Simulation summary

PBEsol predicts that cubic Nb8Mn3Fe5 in Pm-3m, cubic has a DOS near EF (about ±0.4 eV) of 0.872 states/eV per atom, an electron spin polarization in an energy window around EF of 42.53 %, an isotropic shear modulus μ (Hill approximation) of 68.54 GPa, a VRH Young's modulus of 186.7 GPa, a C11 of 339.5 GPa and a C12 of 168.6 GPa.
optB88-vdW predicts that a bismuth-for-aluminum substitution in CsCl-type PdAl (1 in 16) has a DOS near EF (about ±0.4 eV) of 0.325 states/eV per atom.
HLE17 gives tetragonal CaCu4Al8 in I4/mmm, tetragonal a DOS near EF (about ±0.4 eV) of 0.244 states/eV per atom.
HISS predicts that a neutral nickel antisite on the hafnium site (14-fold site) in trigonal Hf6NiTe2 in P31m, trigonal (27-atom cell) has a DOS near EF (about ±0.4 eV) of 0.426 states/eV per atom.